* VO(OiPr)3 adsorbed on bare Cu(111), coverage 0.67 per nm², intact: rev-vdW-DF2 shortest O_ads–Cu_surf bond distance 2.29 Å